Calculated properties

compound, case, method, least positive Hirshfeld charge on one CH2 group [e], most positive Hirshfeld charge on one CH2 group [e], Hirshfeld charge on the NH group [e], lowest Hirshfeld spin population on one CH2 group, highest Hirshfeld spin population on one CH2 group, Hirshfeld spin population on the NH group
gaseous pyrrolidine⁺, "doublet, cation of: pyrrolidine", ωB97X-D3(BJ), 0.11, 0.24, 0.31, 0.01, 0.15, 0.69